Calculated properties

Within DFT-r2SCAN, monoclinic Pb<sub>2</sub>Hf<sub>5</sub>ZrO<sub>14</sub> (Pm) is found to have an electron effective mass m* of 0.88 mₑ.
Within r²SCAN+D3(BJ), In5GaTeSe5 (Cm) is found to have an electron effective mass m* of 0.12 mₑ.
Within optB88-vdW, tetragonal CaMgSi<sub>2</sub>P<sub>4</sub> (I-4) is found to have an electron effective mass m* of 0.26 mₑ.
rhombohedral SbAt<sub>3</sub> (R-3) was studied in DFT (LDA), where its electron effective mass m* equals 0.26 mₑ.
rhombohedral CdInAsS (R3m) was studied in HISS, where its electron effective mass m* equals 0.09 mₑ.
Within HISS, an atomically thin sheet of trigonal H<sub>2</sub>P<sub>2</sub>ZrO<sub>6</sub> (P-3) (2 monolayers) is found to have an electron effective mass m* of 0.93 mₑ.
Within DFT-r2SCAN, BaAu2SnS4 (I222) is found to have an electron effective mass m* of 0.41 mₑ.
An atomically thin sheet of monoclinic Hf<sub>2</sub>ZrTi<sub>2</sub>S<sub>10</sub> (C2/m) (1L nanosheet) was studied in rev-vdW-DF2 (remark: doubtful), where its electron effective mass m* equals 0.51 mₑ.